{"formula": "antipolar orthorhombic (Pbca) ZrO2 with Gd on 12.5% of the cation sites and F on 6.25% of the anion sites", "case": "stress-free, one quasi-random Zr28Gd4O60F4 cell", "xc": "HSE06 on r2SCAN+rVV10 geometries", "remark": "not checked against measurements; 4f levels left out", "ΔE_HOMO relative to the polar Pca2_1 phase, aligned at the anions [eV]": -0.07, "conduction-band-minimum shift from the polar Pca21 phase's value, anion-aligned [eV]": -0.13}
{"formula": "monoclinic P21/c polymorph of ZrO2 doped with aluminum (6.25% of metal sites, each cation plane normal to the polar phase's b axis filled before the adjacent one is started) and compensated by oxygen vacancies (1.56% of oxygen sites)", "case": "fully relaxed Zr30Al2O63 supercell", "xc": "HSE06 on r2SCAN+rVV10 geometries", "remark": "not checked against measurements", "ΔE_HOMO relative to the polar Pca2_1 phase, aligned at the anions [eV]": 0.04, "conduction-band-minimum shift from the polar Pca21 phase's value, anion-aligned [eV]": -0.03}
{"formula": "tetragonal (P42/nmc) Hf0.75Zr0.25O2 with Gd on 6.25% of the cation sites and compensating vacancies on 1.56% of the O sites", "case": "stress-free, one quasi-random Hf23Zr7Gd2O63 cell", "xc": "HSE06 on r2SCAN+rVV10 geometries", "remark": "not checked against measurements; 4f levels left out", "ΔE_HOMO relative to the polar Pca2_1 phase, aligned at the anions [eV]": -0.06, "conduction-band-minimum shift from the polar Pca21 phase's value, anion-aligned [eV]": 0.82}
{"formula": "antipolar orthorhombic (Pbca) HfO2 with Sc on 9.38% of the cation sites and V on 9.38% of the cation sites", "case": "stress-free, one quasi-random Hf26Sc3V3O64 cell", "xc": "HSE06 on r2SCAN+rVV10 geometries", "remark": "not checked against measurements", "ΔE_HOMO relative to the polar Pca2_1 phase, aligned at the anions [eV]": -0.09, "conduction-band-minimum shift from the polar Pca21 phase's value, anion-aligned [eV]": 0.03}
{"formula": "Hf0.5Zr0.5O2 in the tetragonal P42/nmc phase with 6.25% germanium and 6.25% cerium substitution on the cation sublattice", "case": "σ = 0, single SQS configuration, Hf14Zr14Ge2Ce2O64", "xc": "HSE06 on r2SCAN+rVV10 geometries", "remark": "not checked against measurements", "ΔE_HOMO relative to the polar Pca2_1 phase, aligned at the anions [eV]": -0.09, "conduction-band-minimum shift from the polar Pca21 phase's value, anion-aligned [eV]": -0.03}